DFT results

compound & system & theory & remark & P$_z$(film center)/P$_z$(bulk) [%] \\
\hline
short-circuited TiN(111)/Pca2_1-HfO$_2$(001)/TiN(111) heterostructure with each electrode terminated by its Ti plane & 8 cation planes thick, rock-salt TiN strained to fit the film, abrupt single-domain model, polarization counted from cubic fluorite, with 1 O removed for each outermost cation at its top interface, polarized toward the top interface & r2SCAN+rVV10 & not checked against measurements & 87 \\
short-circuited Mo(110)/wurtzite Al$_{0.67}$Sc$_{0.33}$N(0001)/Mo(110) capacitor & 8 cation planes thick, ordered alloy with zigzag chains of the rarer cation, at -1% biaxial strain, bcc Mo strained to fit the film, abrupt single-domain model & r2SCAN+rVV10 & not checked against measurements; the electrode is strained by up to 5.3% & 99 \\
short-circuited RuO$_2$(100)/Pca2_1-Hf$_{0.5}$Zr$_{0.5}$O$_2$(001)/RuO$_2$(100) heterostructure with each electrode terminated by its O plane & 8 cation planes thick, ordered alloy, rutile RuO2 strained to fit the film, abrupt single-domain model, polarization counted from cubic fluorite, with 1/2 H added for each outermost cation at its top interface, polarized away from the top interface & r2SCAN+rVV10 & not checked against measurements & 77 \\